Calculated properties

formula & case & theory & remark & log10 rate ratio for precursor uptake on nitrided Si versus SiO$_{2}$ (nitrided Si over SiO$_{2}$) at 150 °C & log10 rate ratio for precursor uptake on nitrided Si versus SiO$_{2}$ (nitrided Si over SiO$_{2}$) at 250 °C & log10 rate ratio for precursor uptake on nitrided Si versus SiO$_{2}$ (nitrided Si over SiO$_{2}$) at 350 °C \\
\hline
Si(100)-(2×1), with one NH2 and one H on each dimer, and every NH2 on the same side of the row versus amorphous SiO2 with 4.1 OH per nm² & initial uptake of bis(cyclopentadienyl)ruthenium with no inhibitor, 10 Pa precursor partial pressure & transition-state theory on rev-vdW-DF2//r²SCAN+rVV10 (no better than guessing on published processes) & this method missed its lab check on sticking probabilities; first steps on ideal surfaces, not a film's selectivity; one patch of a glass that a learned potential made; the slab has a lower form; this approach missed its lab check on selectivity; uptake on nitrided Si may be too high & -3.5 & -3.5 & -3.5 \\